Compound; Symmetry; Functional; Remark; Result
V₂O₃F₃; C2; r2SCAN+U; -; volume 12.1 Å³/atom
FeO; C2/m; r2SCAN+U; -; elastic stiffness C46 -9.6 GPa
Sr2Au3In2; Cmcm; DFT-r2SCAN; metallic, and in good metals electrons carry most of the heat; "bulk/shear modulus ratio 3.12; longitudinal wave velocity 3.10 km s⁻¹; speed of sound (transverse waves) 1.47 km s⁻¹; average elastic wave velocity v_m 1.65 km s⁻¹; θ_Debye 166 K; κ_min 0.38 W m⁻¹ K⁻¹"
Pt₃RhB; Immm; DFT-r2SCAN; -; formation energy from the elements -0.13 eV per atom